{"formula": "V2SnC MAX phase", "case": "(10-12) surface plane", "xc": "r²SCAN", "vacuum work function [eV]": 3.77}
{"formula": "BaAu4Al4", "sg": "I4/m, no. 87", "case": "(121) surface plane", "xc": "r²SCAN", "vacuum work function [eV]": 3.85}
{"formula": "A15 Nb3Ge", "case": "(111) surface plane", "xc": "r²SCAN", "vacuum work function [eV]": 3.78}
{"formula": "La2Zn3Al6", "sg": "P-62m, no. 189", "case": "(10-11) surface plane", "xc": "r²SCAN", "vacuum work function [eV]": 3.45}